Simulation summary

Calculations on a (100) film of GeTe (about 12 Å thick) with LDA yield an ionization energy of 4.45 eV.